DFT results

With ωB97M-V/SMD//B3LYP-D4 with no outer waters, we obtain for the [Cu(H₃SiO₄)(H₂O)₅]⁺ cation in water (octahedral, doublet, ligand bound by 1 O, protonated at O ×3; ligand, in any protonation state: silicate) a Wiberg bond order from Cu to the ligand's O of 0.28, a lowest Wiberg bond order from Cu to water of 0.07 and a highest Wiberg bond order from Cu to water of 0.17.
With ωB97M-V/SMD//B3LYP-D4 with no outer waters, we obtain for [Cu(HO₂)(OH)(H₂O)₃](aq) (square pyramidal, doublet, ligand bound by 1 O, protonated at O; ligand, in any protonation state: peroxide) a Wiberg bond order from Cu to the ligand's O of 0.30, a Wiberg bond order from Cu to hydroxide of 0.32, a lowest Wiberg bond order from Cu to water of 0.05 and a highest Wiberg bond order from Cu to water of 0.15.